Computed values

Within r2SCAN+rVV10, C30H20Co2N6O8 [P-1] is found to have an electron band mass of 24.00 m_0.
Within r2SCAN meta-GGA, Li4PaSe4 [C2/m] is found to have an electron band mass of 8.60 m_0.
Within r2SCAN+U+rVV10, K3AgMn2Cl8 [P-3m1] is found to have an electron band mass of 0.55 m_0.
Within r2SCAN meta-GGA, β-Cu2V2O7 [C2/c] is found to have an electron band mass of 3.60 m_0.
PNH3F5 [P2_1/c] was studied in r2SCAN+rVV10, where its electron band mass equals 0.59 m_0.
Within r2SCAN meta-GGA, CuZn2AsO6 [C2/c] is found to have an electron band mass of 2.50 m_0.
BaSrCaMoO6 [F-43m] was studied in r2SCAN meta-GGA, where its electron band mass equals 0.96 m_0.
Within r2SCAN meta-GGA, RbGaSiO4 [P31c] is found to have an electron band mass of 0.47 m_0.
Within r2SCAN meta-GGA, BaSrAmSbO6 [P-1] is found to have an electron band mass of 8.30 m_0.
Within r2SCAN+rVV10, C14H13Cl2NO3 [P-1] is found to have an electron band mass of 15.00 m_0.
Rb2AgTaS4 [Fddd] was studied in r2SCAN+rVV10, where its electron band mass equals 2.70 m_0.
stannite Cu2MnGeSe4 was studied in r2SCAN meta-GGA, where its electron band mass equals 0.17 m_0.
Within r2SCAN+U, SrCaFe2O5 [Pna2_1] is found to have an electron band mass of 13.00 m_0.
Within r2SCAN meta-GGA, CaZrGeO5 [P-1] is found to have an electron band mass of 0.58 m_0.
Within r2SCAN+rVV10, LiTlThSe3 [Cmcm] is found to have an electron band mass of 0.82 m_0.
Within r2SCAN meta-GGA, KF [Fm-3m] is found to have an electron band mass of 0.55 m_0.
Within r2SCAN meta-GGA, Ra2LuRuO6 [Fm-3m] is found to have an electron band mass of 0.87 m_0.
Ag2GeF8 [C2/m] was studied in r2SCAN+rVV10, where its electron band mass equals 4.50 m_0.
Within r2SCAN meta-GGA, KCaBeF5 [C2/c] is found to have an electron band mass of 0.63 m_0.
Ca2ZnZrS5 [Cmc2_1] was studied in r2SCAN meta-GGA, where its electron band mass equals 0.61 m_0.
Within r2SCAN+rVV10, RhAsCl2 [P3m1] is found to have an electron band mass of 0.67 m_0.
Within r2SCAN+U, ScCrV2O6 [P1] is found to have an electron band mass of 37.00 m_0.
LiGdPdSn [F-43m] was studied in r2SCAN meta-GGA, where its electron band mass equals 0.59 m_0.
Within r2SCAN+rVV10, Ac2MgN2I2 [I4/mmm] is found to have an electron band mass of 0.52 m_0.
Within r2SCAN meta-GGA, Ba2B5O9(OH) [P2_1/c] is found to have an electron band mass of 0.75 m_0.
CuGaCl4 [P-42c] was studied in r2SCAN meta-GGA, where its electron band mass equals 0.53 m_0.
BaNi(SeO3)2 [Pnma] was studied in r2SCAN+U, where its electron band mass equals 4.40 m_0.
Within r2SCAN+rVV10, Bi6GeTe10 [R-3m] is found to have an electron band mass of 0.34 m_0.
Ba6Mg11F34 [P-1] was studied in r2SCAN meta-GGA, where its electron band mass equals 0.53 m_0.
Pb3SeS2 [C2/c] was studied in r2SCAN+rVV10, where its electron band mass equals 0.18 m_0.
MnIrO6 [C2] was studied in r2SCAN+rVV10, where its electron band mass equals 2.80 m_0.
Within r2SCAN+U, Tl4Ni7(PO4)6 [Cm] is found to have an electron band mass of 5.50 m_0.